Li3AsSSe3 (space group Cm, monoclinic)
functional: r2SCAN
cell length a: 8.312 Å
lattice constant b: 8.280 Å
lattice constant c: 6.752 Å
ρ_calc: 3.307 g/cc
average nearest-neighbour interatomic distance: 2.333 Å

CaLa2Ni4Ga2 (space group C2/m)
functional: MACE-MPA-0 (machine-learned potential)
softest optical mode frequency at q = 0 (negative if unstable): 50.44 cm⁻¹